- PrFe2Si2 (#139), (001) slab: r²SCAN (remark: on (001), nearest to Pr and Si) barrier to splitting adsorbed NH3 in r2SCAN 0.75 eV, barrier to splitting gaseous NH3 in r2SCAN 0.02 eV, energy of NH3's fragments side by side in r2SCAN -0.72 eV, transition-state energy for splitting NH3 in r2SCAN 0.02 eV